According to RPBE, Ag₂RbSbS₄ in P3₂21 (remark: it relaxed far from the starting structure) has a theoretical smallest valence-to-conduction band separation at the same k-point of 1.53 eV.

According to HSEsol, Bi₂SrO₆ in P-31m has a theoretical smallest valence-to-conduction band separation at the same k-point of 3.14 eV.

At the DD-r2SCANH with spin-orbit coupling level, rock-salt calcium selenide in Fm-3m (structure from r2SCAN with the rVV10 vdW correction) shows a theoretical smallest valence-to-conduction band separation at the same k-point of 4.55 eV. In the lab, CaSe (Fm-3m) shows a smallest direct gap of 4.9 eV (NaCl structure, 2 K, at X).

According to PBE+D3, Ta₂Tl₄S₁₁ in P-1 (remark: D3 may have made this false) has a theoretical smallest valence-to-conduction band separation at the same k-point of 1.46 eV.